With transition-state theory on HSE06-D3(BJ)//r²SCAN+rVV10, we obtain for the reaction MoCl5 → MoCl4* + Cl* at a full inhibitor layer of hexafluoroacetylacetone (enol) (bound by Hhfac + OH* → C5HO2F6* + H2O; 2.7 per nm²) on a-Al2O3 with a surface OH coverage of 7.2 per nm² (1.11 nm² supercell, gas pressure 10 Pa) (remark: not checked against measurements; a product has no bond to the surface, and might desorb; a surface atom is drawn up, over an unknown barrier; an unconfirmed saddle; one patch of a glass that a learned potential made; other bonds change too; the slab has a lower form; with estimated vibrations) a log10 of the reverse rate constant in s⁻¹ at 400 °C of -2.2.

Calculations on the reaction CH3S* → CH3* + S* at a full inhibitor layer of methanethiol (bound by MeSH → CH3S* + ½ H2; 6.3 per nm²) on bare Ru(0001) (1.57 nm² cell) with transition-state theory on rev-vdW-DF2//r²SCAN+rVV10 (remark: r2SCAN+rVV10 missed its lab check on layers' densities and losses; the products may lie far above their lowest places) yield a log10 of the reverse rate constant in s⁻¹ at 250 °C of 7.0.

Calculations on the reaction N-H* + RuO4 → N-RuO3(OH)* on NH-terminated TiN(111) (a full NH monolayer on the sites of the next N layer) (0.93 nm² supercell, gas pressure 10 Pa) with transition-state theory on rev-vdW-DF2//r²SCAN+rVV10 (remark: this method missed its lab check on sticking probabilities; a structure isn't fully relaxed; other bonds change too) yield a log10 of the reverse rate constant in s⁻¹ at 250 °C of 3.9.

Calculations on the reaction [CH3S]* + MoCl5 → Cl* + [CH3S]MoCl4* at a full inhibitor layer of methanethiol (bound by MeSH → CH3S* + ½ H2; 8.1 per nm²) on bare W(110) slab (1.48 nm² supercell, gas pressure 10 Pa) with transition-state theory on rev-vdW-DF2//r²SCAN+rVV10 (remark: not checked against measurements; a lower path may exist; a product has no bond to the surface, and might desorb; each molecule is taken to wait as the bound ion; from a constrained structure, not a true saddle; with estimated vibrations) yield a log10 of the reverse rate constant in s⁻¹ at 400 °C of -5.9.